Simulation summary

Within r²SCAN+rVV10, Y₂GeO₂ in I4/mmm, tetragonal is found to have a shear modulus of 34 GPa and a Young's modulus of 88 GPa.
Within r²SCAN+rVV10, AsPO5 in P212121 is found to have a shear modulus of 79 GPa and a Young's modulus of 195 GPa.
V5O12 in P21/c was studied in r²SCAN+U, where its shear modulus equals 34 GPa and its Young's modulus equals 83 GPa.
Within r²SCAN+U, BaCu(SeO₃)₂ in C2/c, monoclinic is found to have a shear modulus of 17 GPa and a Young's modulus of 46 GPa.
PbZrO₄ in I4₁/a, tetragonal was studied in r²SCAN+rVV10, where its shear modulus equals 45 GPa and its Young's modulus equals 125 GPa.
Within r²SCAN, Na₅NbO₅ in C2/c, monoclinic is found to have a shear modulus of 31 GPa and a Young's modulus of 80 GPa.
Zn5Se4S in P3m1 was studied in r²SCAN+rVV10, where its shear modulus equals 30 GPa and its Young's modulus equals 79 GPa.
Y3Ru2Cu in P4/mmm was studied in r²SCAN, where its shear modulus equals 42 GPa and its Young's modulus equals 110 GPa.
RbSr₂BiO₅ in Immm, orthorhombic was studied in r²SCAN+rVV10, where its shear modulus equals 46 GPa and its Young's modulus equals 118 GPa.
ordered Mg₀.₅Cd₀.₅SnP₂ in I4̄, tetragonal was studied in r²SCAN+rVV10, where its shear modulus equals 30 GPa and its Young's modulus equals 78 GPa.
HfTiInN in P3̄m1, trigonal was studied in r²SCAN, where its shear modulus equals 101 GPa and its Young's modulus equals 247 GPa.
Cu₂BeGeSe₄ in I4̄2m, tetragonal was studied in r²SCAN, where its shear modulus equals 35 GPa and its Young's modulus equals 90 GPa.
CaLaMnWO₆ in Pc, monoclinic was studied in r²SCAN+U, where its shear modulus equals 58.8 GPa and its Young's modulus equals 156 GPa.
TbCu2In in Fm-3m was studied in r²SCAN+rVV10, where its shear modulus equals 47 GPa and its Young's modulus equals 122 GPa.
RbLaTa2O7 in P4/mmm was studied in r²SCAN, where its shear modulus equals 32 GPa and its Young's modulus equals 85 GPa.
Within r²SCAN+U, Li4Ni3Ti5O16 in P21 is found to have a shear modulus of 69 GPa and a Young's modulus of 175 GPa.
Within r²SCAN+U, Ni3(PO4)2 in Cmce is found to have a shear modulus of 88 GPa and a Young's modulus of 225 GPa.
Within r²SCAN, AlGeTe₃ in P3̄1m, trigonal is found to have a shear modulus of 13 GPa and a Young's modulus of 31 GPa.
Ca₃MoO₆ in R3̄, rhombohedral was studied in r²SCAN, where its shear modulus equals 51 GPa and its Young's modulus equals 135 GPa.
Within r²SCAN+U, Li₂MnGeO₄ in Pmn2₁, orthorhombic is found to have a shear modulus of 41 GPa and a Young's modulus of 106 GPa.
KAg₃Zn₂ in Cmcm, orthorhombic was studied in r²SCAN, where its shear modulus equals 19 GPa and its Young's modulus equals 50 GPa.
Within r²SCAN, Ti₃Mn₂In in P4/mmm, tetragonal is found to have a shear modulus of 74 GPa and a Young's modulus of 191 GPa.
O3-NaVO₂ was studied in r²SCAN, where its shear modulus equals 85 GPa and its Young's modulus equals 208 GPa.
Within r²SCAN+U, K10Co4O9 in P1 is found to have a shear modulus of 12 GPa and a Young's modulus of 33 GPa.